Hf2Sc3Si4 (space group P4_12_12) by DFT (r2SCAN) -> DOS at E_F 0.61 per eV per atom
NiY2Sb (space group Pnma) by DFT (r2SCAN) -> DOS at E_F 0.76 per eV per atom
Sn2Y2Sr (space group P4/mbm) by DFT (r2SCAN) -> DOS at E_F 0.56 per eV per atom
Zn3CaBa (space group Cmcm) by DFT (r2SCAN) -> DOS at E_F 0.80 per eV per atom